DFT results

near-interface O vacancy with 2 N substituting for 2 adjacent O in model 2 of a-SiO2 on a-InGaZnO4, 1.3 angstroms inside the InGaZnO4 (amorphous) from interface 2
functional: HSE06
remark: one site in one model; this method missed its lab check
Fermi level above the amorphous InGaZnO4 VBM at which charge states +2 and 0 have equal formation energy: 1.33 eV